Calculated properties

When B1-phase Al₀.₈₃Sc₀.₁₇N with Y occupying 8.33% of cation sites (fully relaxed, single Al₃₆Sc₈Y₄N₄₈ SQS) is calculated with DFT (PBEsol) (remark: not checked against measurements), the a-axis length is 4.219 Å. We ran r2SCAN meta-GGA on an In atom (bonded to 6 O at 2.10 to 2.35 Å) in non-crystalline InGaZnO₄ (quenched structure 3, no defects) (remark: such values missed their lab check, which had only other elements; a learned potential made the glass) and found that its ¹¹⁵In C_Q is 128 MHz and its quadrupolar asymmetry is 0.35. When a substitutional palladium dopant (Pd_{Si}) in diamond cubic silicon (net magnetization 0 μB (q = +2), 1 μB (q = +1)) is calculated with HSE06 hybrid DFT, the (2+/+) CTL above the VBM is 0.04 eV and the (2+/+) CTL below the CBM is 1.10 eV. Experimentally, Si (Fd-3m) has a defect level above the valence band of 0.08 eV (for Pd, double donor, substitutional) and a defect level above the valence band of 0.14 eV (single crystal, for Pd, double donor, substitutional). When the reaction O-H* + Hf(NMe2)4 → O-Hf(NMe2)3* + HNMe2 (Hf(NMe2)4 = tetrakis(dimethylamido)hafnium) at a full inhibitor layer of (3-aminopropyl)triethoxysilane (bound by APTES + H* → SiC7H18NO2* + C2H6O; 1.4 per nm²), less one molecule per cell, on amorphous SiO₂ with 4.1 OH/nm² (surface cell area 1.45 nm², p = 10 Pa) is calculated with transition-state theory on ωB97M-V//r2SCAN+rVV10 (remark: not checked against measurements; from a constrained structure, not a true saddle; one patch of a glass that a learned potential made; the slab has a lower form; with estimated vibrations), the log kb (base 10, backward reaction, s⁻¹) at 250 °C is 1.6 and the log10 of the reactive sticking probability at 250 °C is 0.0. We ran LAK on r2SCAN geometries on an O atom (bonded to 1 In and 3 Zn; 3.59 Å from the defect) at interstitial H (charge -1; as H on metal; nearest metals Zn at 1.7 Å, Zn at 1.7 Å, Zn at 2.6 Å, In at 3.0 Å and Zn at 3.1 Å) in amorphous ternary oxide containing indium and zinc in a mole ratio of 1 to 3 (remark: such values missed their lab check; a learned potential made the glass; usually not the lowest form at this charge; includes a lasting rearrangement of the glass) and found that its NQCC C_Q for ¹⁷O is -2.87 MHz. When one CO molecule in amorphous SiO2 with one OH group to six Si (modelled as Si36O75H6) is calculated with r2SCAN on r2SCAN+rVV10 geometries (remark: not checked against measurements; the glass is a bond-switching model; in some cells one of the path's saddles is unconfirmed, so the barrier may be too low, or what the saddle joins is unconfirmed, or the top is approximate, as no saddle converged), the median of ETS − E_gas for permeation over 5 cells (TS: highest point of the easiest path through the glass, gas: free-gas reference state) is 0.86 eV and the energy barrier for diffusion along the easiest path through the glass (highest point minus lowest-energy site, median of 5 supercells) is 0.95 eV. We ran r2SCAN meta-GGA on an O atom (bonded to 3 In and 1 Zn; 3.87 Å from the defect) at interstitial H (charge +1; as a hydroxyl; nearest metals Zn at 2.4 Å, In at 2.7 Å, In at 2.7 Å, Zn at 2.8 Å and In at 2.9 Å) in amorphous ternary oxide containing indium and zinc in a mole ratio of 2 to 1 (remark: not checked against measurements; a learned potential made the glass; includes a lasting rearrangement of the glass; without the cell's charged background, about 0.2 eV higher per unit of positive charge; with the core hole its sign may differ) and found that its initial-state chemical shift of the O 1s binding energy from its mean in the defect-free film is 0.02 eV and its O 1s binding energy shift in the initial-state approximation, relative to the same atom without the defect is -0.17 eV. We ran DFT (PBEsol) on B at the Mo(001)/TiN(001) coincidence interface (one solute per 0.79 nm² of interface, lattice-matched at 8:9 surface cells with a 45° twist, mismatch strain of -0.7% and -0.7% taken up by TiN) (remark: the same calculation in r2SCAN missed its lab check; an idealized interface, with no sites tried inside the TiN) and found that its Rice-Wang ΔW_sep per solute, solute retained on the cleaved TiN surface (< 0 embrittling) is 2.99 eV. We ran RPBE on Mn solute at a Σ7 (111) twist boundary in fcc Cu (one segregated atom for every 1.16 nm² of boundary) (remark: the same calculation in r2SCAN missed its lab check) and found that its min E_seg vs. substitutional solute in bulk Cu (E_seg < 0: segregation favored) is -0.02 eV. When the pre-reactive complex for the protonolysis reaction ZnCl₂ + CH₃OH → Zn(CH₃O)Cl + HCl in the gas phase (calculated as a singlet) is calculated with ωB97X-D3(BJ), the ΔS(298 K, 1 bar) relative to separated reactants is -116.9 J/(mol K) and the net Hirshfeld charge on the first reactant moiety is -0.19 e. We ran r2SCAN-D4//ωB97X-D3(BJ) on the gas-phase dissociative ionization e⁻ + InMe2(NHMe) → InMe2⁺ + NHMe + 2 e⁻ (remark: not checked against measurements) and found that its Eth (thermochemical, 0 K) is 8.58 eV. We ran r2SCAN+rVV10 on wurtzite GaN with Li on 12.5% of the cation sites and Ti on 25% of the cation sites (stress-free, one quasi-random Ga30Ti12Li6N48 cell, single domain) (remark: functionals disagree widely) and found that its clamped-ion piezoelectric coefficient e33 is -0.95 C m⁻² and its relaxed-ion minus clamped-ion piezoelectric constant e33 is 2.33 C m⁻².